* clean InP(110), surface P atom (bonded to 3 In, and to C of the adsorbate; 0.2 Å below the adsorbate-free surface's top heavy atom) beside intact adsorbed hexafluoroacetylacetone (enol), coverage 0.68 per nm²: PBEsol ΔSCF on r2SCAN+rVV10 geometries (remark: its lab check passed, but had no case like this) P 2p3/2 binding energy (referenced to the vacuum level of the adsorbate-free surface, calibrated to one measured line) 134.25 eV, P 2p3/2 binding energy shift relative to the substrate peak 0.75 eV